Computed values

We ran r2SCAN meta-GGA on Hf2PdCu3 (P4mm) and found that its volume is 15.4 Å³/atom.